Simulation summary

Task: estimate the scalar-relativistic CCSD(T) result for an isolated pair of neutral P and Cr atoms (lowest electronic state found, relative to the separate atoms) (remark: not checked against measurements).
Answer: interaction energy at a separation of 0.2 Å 6984.4 eV, interaction energy at a separation of 0.25 Å 4474.6 eV, interaction energy at a separation of 0.3 Å 2965.8 eV, interaction energy at a separation of 0.35 Å 2009.6 eV, interaction energy at a separation of 0.4 Å 1410.7 eV and interaction energy at a separation of 0.45 Å 1023.9 eV

Task: estimate the scalar-relativistic PBE0 result for an isolated neutral Ti–Br atom pair (zero of energy at infinitely separated atoms, lowest electronic state obtained) (remark: not checked against measurements).
Answer: interaction energy at a separation of 1.2 Å 51.45 eV, interaction energy at a separation of 1.3 Å 33.37 eV, interaction energy at a separation of 1.4 Å 20.92 eV, interaction energy at a separation of 1.5 Å 12.50 eV, interaction energy at a separation of 1.6 Å 6.764 eV and interaction energy at a separation of 1.8 Å 0.288 eV

Task: estimate the scalar-relativistic ωB97M-V result for an isolated neutral As–W atom pair (zero of energy at infinitely separated atoms, lowest electronic state obtained) (remark: not checked against measurements).
Answer: interaction energy at a separation of 0.8 Å 488.1 eV and interaction energy at a separation of 0.9 Å 298.4 eV

Task: estimate the scalar-relativistic MP2 result for an isolated neutral Rh–Au atom pair (zero of energy at infinitely separated atoms, lowest electronic state obtained) (remark: not checked against measurements).
Answer: interaction energy at a separation of 0.4 Å 7992.5 eV, interaction energy at a separation of 1 Å 269.2 eV, interaction energy at a separation of 1.1 Å 169.4 eV, interaction energy at a separation of 1.2 Å 108.3 eV, interaction energy at a separation of 1.3 Å 69.19 eV and interaction energy at a separation of 1.4 Å 43.97 eV

Task: estimate the scalar-relativistic r2SCAN result for an isolated neutral B–Ni atom pair (zero of energy at infinitely separated atoms, lowest electronic state obtained) (remark: not checked against measurements).
Answer: interaction energy at a separation of 0.1 Å 9938.6 eV, interaction energy at a separation of 0.125 Å 6923.0 eV, interaction energy at a separation of 0.15 Å 5038.5 eV, interaction energy at a separation of 0.2 Å 2876.2 eV, interaction energy at a separation of 0.25 Å 1763.1 eV and interaction energy at a separation of 0.3 Å 1148.8 eV

Q: What does scalar-relativistic LDA give for an isolated pair of neutral Kr and W atoms (lowest electronic state found, relative to the separate atoms) (remark: not checked against measurements)?
A: The interaction energy at a separation of 0.8 Å is 550.7 eV, the interaction energy at a separation of 0.9 Å is 342.2 eV and the interaction energy at a separation of 1 Å is 217.6 eV.

Q: What does scalar-relativistic LDA give for an isolated neutral V–Sb atom pair (zero of energy at infinitely separated atoms, lowest electronic state obtained) (remark: not checked against measurements)?
A: The interaction energy at a separation of 2 Å is -1.478 eV, the interaction energy at a separation of 2.2 Å is -2.890 eV and the interaction energy at a separation of 2.4 Å is -3.167 eV.

Q: What does scalar-relativistic LDA give for an isolated neutral K–Ag atom pair (zero of energy at infinitely separated atoms, lowest electronic state obtained) (remark: not checked against measurements)?
A: The interaction energy at a separation of 1.2 Å is 51.73 eV, the interaction energy at a separation of 1.3 Å is 33.82 eV, the interaction energy at a separation of 1.4 Å is 21.91 eV, the interaction energy at a separation of 1.5 Å is 14.00 eV, the interaction energy at a separation of 1.6 Å is 8.759 eV and the interaction energy at a separation of 1.8 Å is 2.965 eV.